Calculations on surface-bound SiH₂Cl₂ on silicon-terminated tetragonal WSi₂(112) with detailed balance with unit sticking on optB88-vdW//rev-vdW-DF2 (remark: the same calculation in rev-vdW-DF2 missed its lab check on binding energies) yield a log₁₀ of the desorption rate coefficient in s⁻¹ at 200 °C of 11.4, a log₁₀ of the desorption rate coefficient in s⁻¹ at 300 °C of 12.0 and a log₁₀ of the desorption rate coefficient in s⁻¹ at 400 °C of 12.4.
Calculations on the acid-hydrolytic rupture of the Si–N linkage of Si(NH₂)₂(OH)-N(SiH₃)₂ (a molecular model of silicon nitride) by H₃O⁺ in aqueous media (associative attack at 1 molar etchant, with 3 more water molecules included explicitly) with DLPNO-CCSD(T)/CBS//B3LYP-D4 plus ωB97M-V/SMD solvation (remark: this method missed its lab check; the change with temperature is unreliable; probably overstates the barrier, as another protonated group would leave first; ωB97M-V's Si-N barriers are far below those from measured etch rates) yield a log10 of the Eyring rate constant per bond (s⁻¹) at 80 °C and 1 M etchant of -0.3 and a log10 of the Eyring rate constant per bond (s⁻¹) at 160 °C and 1 M etchant of 1.7.
With r2SCAN+rVV10, we obtain for the reaction O-[C4H12NSi]* + HfCp(OMe)3 → O-Hf(C5H5)(OMe)2* + [C4H12NSi]OMe (HfCp(OMe)3 = (cyclopentadienyl)trimethoxohafnium) at a full inhibitor layer of bis(dimethylamino)dimethylsilane (bound by SiMe2(NMe2)2 + H* → SiC4H12N* + C2H7N; 2.1 per nm²), less one molecule per cell, on amorphous SiO2 with 4.1 OH per nm² (1.45 nm² cell) (remark: not checked against measurements; one patch of a glass that a learned potential made; the reference layer relaxed to a lower form; the slab has a lower form) a reaction energy from the separated reactants to the adsorbed products of -0.17 eV and a reaction energy between isolated reactants and isolated products of -0.04 eV.
Calculations on dicarbonyl(cyclopentadienyl)cobalt adsorbed on a full inhibitor layer of butanethiol (bound by BuSH → C4H9S* + ½ H2; 5.7 per nm²), less one molecule per cell, on clean Ru(0001) surface (1.57 nm² of surface per supercell) with r2SCAN+rVV10 (remark: not checked against measurements; it binds more strongly between the inhibitors) yield a molecular ΔE_ads (negative for binding) of -0.65 eV.
With LAK on r2SCAN geometries, we obtain for a Zn atom (bonded to 5 O; 3.71 Å from the defect) at interstitial H (charge -1; as H on metal; nearest metals Zn at 1.6 Å, Ga at 2.6 Å, Zn at 2.6 Å, Zn at 3.0 Å and Ga at 3.1 Å) in amorphous Ga-Zn-O with Ga:Zn = 1:1 (remark: such values missed their lab check; a learned potential made the glass; usually not the lowest form at this charge) a ⁶⁷Zn quadrupole coupling constant (C_Q) of 15.4 MHz.
With HSE06 on r2SCAN+rVV10 geometries, we obtain for Gd–Ti co-doped polar o-phase HfO₂ (Pca2_1) with Gd on 6.25% and Ti on 3.12% of cation sites, compensated by vacancies on 1.56% of O sites (zero pressure, single Hf₂₉Gd₂TiO₆₃ SQS realization, uniform (no nucleation or domain walls) switching through the tetragonal phase) (remark: the tetragonal structure is distorted; 4f levels left out) a calculated energy gap (at the transition state) of 5.14 eV.
Calculations on a defect of charge +2 consisting of holes self-trapped as a peroxide in an amorphous oxide of indium, gallium and zinc in the atomic ratio 2:1:1 (on atoms up to a few Å from an O site at the VB top, whose original bonds measured 1.92, 1.98 and 2.09 Å to Zn and 2.13 Å to In) with DFT (r2SCAN) (remark: a learned potential made the glass; not checked against measurements, and a related check on crystals missed; a single hole may be bound too weakly; one site in one model; the holes would rather be in the valence band) yield an effective correlation energy U of -0.26 eV.
With DFT (r2SCAN), we obtain for Irᵢ in 4H-SiC (overall spin moment 1 μB when the defect charge is +2, 0 μB when it is +1, metastable arrangement when it is +1) (remark: one charge is never the lowest (negative U); a lower electronic state was found; such energies were too low in their lab check) a vertical transition energy for radiative electron capture, initial charge state +2 of 0.77 eV, a vertical absorption energy for exciting an electron from the defect at charge +1 to the conduction band of 2.06 eV, a vertical emission energy for radiative hole capture at charge state +1 of 0.55 eV and an E_abs for hole photoemission to the valence band from q = +2 (vertical) of 1.84 eV.